With PET-OMat-S (machine-learned potential), we obtain for MgCd<sub>3</sub>SSe<sub>3</sub> in R3m ((0001) in-plane biaxial strain of +2%, no out-of-plane cell relaxation) a lowest ω<sub>opt</sub>(Γ) (< 0 if imaginary) of 31.46 cm^-1.
With DFT (PBEsol), we obtain for CaTaN<sub>2</sub> in R-3m a Debye temperature derived from elastic moduli of 610.6 K.
Calculations on Sr<sub>2</sub>Mg<sub>2</sub>SiGe in P4mm (-0.75% [110] uniaxial strain) with r2SCAN meta-GGA yield an atomic volume of 25.9 Å³ per atom.
Calculations on Mg<sub>2</sub>HgZn<sub>2</sub>Se<sub>5</sub> in R3m (+1% [11-20] uniaxial strain) with HSE06 hybrid DFT yield a lowest ω<sub>opt</sub>(Γ) (< 0 if imaginary) of 23.93 cm^-1.
Calculations on ZrGaAl<sub>2</sub> in I4/mmm (at 5 GPa) with DFT-LDA yield a density of states N(E) averaged over approximately E<sub>F</sub> ± 0.2 eV of 0.295 states/eV per atom and an avg. Fermi velocity v<sub>F</sub> of 6.836 10⁵ m/s.
With HSE06 hybrid DFT, we obtain for CrMo<sub>3</sub>Ru<sub>2</sub> in R-3m ((11-20) in-plane biaxial strain of +2.4%, no out-of-plane cell relaxation) an energy relative to the unstrained structure of 30.38 meV/atom and a direction-averaged in-plane stress σ<sub>ip</sub> (positive for tension) of 13.39 GPa.
With PBEsol+DMFT, we obtain for NbWAsP in Imm2 a maximum long-time d-shell magnetic moment in the paramagnetic phase of 0.068 μ_B, a largest unscreened (instantaneous) d-shell local moment of 1.721 μ_B and a QP mass enhancement of 1.046.
With HSE06 hybrid DFT, we obtain for Zr<sub>4</sub>NiCu in P4/mmm a density of states N(E) averaged over approximately E<sub>F</sub> ± 0.2 eV of 0.473 states/eV per atom, an isotropic shear modulus μ (Hill approximation) of 50.29 GPa, a Hill Young's modulus E<sub>H</sub> of 132.0 GPa, an elastic constant C<sub>11</sub> of 206.4 GPa, an elastic constant C<sub>12</sub> of 59.20 GPa and an elastic constant C<sub>13</sub> of 91.80 GPa.